Formula  Space group  Case  Theory  Remark  Result
intermetallic NbCo4Al  #216  +1.5% uniaxial strain along [001], other dimensions held  WC  -  density of electronic states g(E) within roughly 0.2 eV on either side of the Fermi level 1.264 states/eV per atom
zirconium indium carbide (Zr2InC)  #166  -  TM  -  enthalpy of formation -0.8 eV/atom
Na2HgCl2Br2  #5  -  LDA  doubtful  harmonic mean of the directional hole effective masses 1.012 m_0
lanthanum aluminum germanide (La2AlGe)  #5  -  PET-MAD-S 1.6 (machine-learned potential)  -  volume 28 Å³/atom
lithium beryllium phosphide (LiBeP)  #216  -  PET-OMAD-S (machine-learned potential)  without LO-TO splitting  highest phonon wavenumber at q = 0 (without LO–TO splitting) 475 cm^-1
HfRuAl2  F-43m  on the lattice of TiRuAl2  PBEsol  -  computed minimum direct band gap 0.235 eV
K2CdSiO4  #82  -  r2SCAN  -  harmonic mean of the directional hole effective masses 4.404 m_0
Si5C  #156  -  GFN1-xTB (tight binding)  -  volume 18 Å³/atom